DFT results

PtIr2Al6 (space group Pmmm)
functional: PET-OMAD-S (machine-learned potential)
average volume per atom: 17.0 Å³/atom